r²SCAN gives the (010) facet of Sc5AlN6 (Cmmm) (19.8 Å slab) a mean nearest-neighbor separation of 2.147 Å, a vertical distance between the film's topmost and bottommost nuclei of 17.68 Å and a separation of the closest pair of atoms of 2.014 Å. GGA-PBEsol predicts that Sc2Ni3Cu3 (R32) has a computed bandgap of 0.00 eV. PET-MAD-S 1.6 (machine-learned potential) predicts that the (100) surface of Y2Pt2In (P4/mbm) (15.4 Å film) has a surface formation energy of 1.39 J m-2. GGA-PBEsol predicts that Al8N4AsP3 (Cm) has an E_form of -0.75 eV per atom.